Na3TlF6 (space group P21/c) | DFT (r2SCAN) | electronic permittivity 2.13 | lowest optical vibration at Γ -45 cm⁻¹ | highest vibration at Γ, with the longitudinal shift 488 cm⁻¹
Bi2 Mg1 Te4 (space group R-3m, no. 166) | optB86b-vdW | density 6.97 g/cm³ | energy above competing phases 4 meV/atom